crystal; system; functional; remark; activation energy from the local Arrhenius slope for gaseous product desorption at 250 °C [eV]; base-10 logarithm of the product desorption rate constant in s⁻¹ at 250 °C
a-SiO2 with an OH site density of 4.1 sites/nm²; "reaction O-H* + Hf(NEtMe)4 → O-Hf(NEtMe)3* + HNEtMe (Hf(NEtMe)4 = tetrakis(ethylmethylamido)hafnium) at a full inhibitor layer of trimethoxy(propyl)silane (bound by Si(nPr)(OMe)3 + H* → SiC5H13O2* + CH4O; 2.8 per nm²), less one molecule per cell,, 1.45 nm² surface unit cell, gas-phase pressure of 10 Pa"; transition-state theory on optB88-vdW//r²SCAN+rVV10; "not checked against measurements; one patch of a glass that a learned potential made; the slab has a lower form; with estimated vibrations"; 0.73; 11.1